DFT results

HSE06 hybrid DFT gives In2O3 (space group Pbcn) a distance from oxygen to the furthest atom in its first coordination sphere of 2.297 Å.

DFT (PBEsol) gives ScHf<sub>3</sub>N<sub>2</sub>S<sub>2</sub> (space group P3m1) a second-order elastic constant C<sub>33</sub> of 319.9 GPa, a second-order elastic constant C<sub>44</sub> of 145.2 GPa, a ν<sub>H</sub> of 0.251, a longitudinal wave speed c<sub>L</sub> in a polycrystal of 5.783 km/s, a transverse acoustic velocity v<sub>T</sub> in polycrystalline form of 3.337 km/s and a Debye temperature from elastic constants of 458.1 K.

HISS gives BaSiF<sub>6</sub> (space group R-3m) (+2% uniaxial strain along [0001]) a calculated energy band gap of 11.31 eV.

r²SCAN+D3(BJ) predicts that PtF<sub>2</sub>Br<sub>2</sub> (space group Cmmm) (remark: doubtful) has a harmonic average of the effective mass of holes over crystal directions of 1.163 m_e.

HSE06 hybrid DFT predicts that Al<sub>2</sub>CrN<sub>3</sub> (space group C2/m) has a formation enthalpy of -1.16 eV/atom.

WC predicts that FeMn<sub>2</sub>CoAl<sub>2</sub> (space group I4/mmm) has a calculated energy band gap of 0.00 eV.

DFT (PBEsol) predicts that PtPd<sub>6</sub>Ag (space group Fm-3m) has an average volume per atom of 14.8 Å³ per atom.

r2SCAN meta-GGA predicts that Y<sub>8</sub>Si<sub>5</sub>C (space group I-4) (+2.4% biaxial strain in the (001) plane) has a lowest Γ-point phonon frequency excluding acoustic modes (imaginary reported as negative) of 47.43 cm⁻¹.

DFT-LDA gives antiferrodistortive SrTiO<sub>3</sub> (+3.6% shear strain between [110] and [001]) a lowest Γ-point phonon frequency excluding acoustic modes (imaginary reported as negative) of 65.33 cm⁻¹.

r²SCAN+rVV10 predicts that RbGaH (space group R-3m) (on the lattice of KGaH) has an electronic DOS in a window of about ±0.2 eV centered on the Fermi energy of 0.043 states/eV per atom.

rVV10 predicts that H<sub>3</sub>OCl (space group R3m) (remark: without LO-TO splitting) has a top zone-centre optical mode of 2842 cm⁻¹.

LDA (VWN) gives TiPtSi (space group F-43m) (at 8 GPa) a calculated energy band gap of 0.89 eV.